Calculated properties

[MACE-MPA-0 (machine-learned potential)] SnCdNa2SeS3 [No. 1]: V/N = 28.6 Å3/atom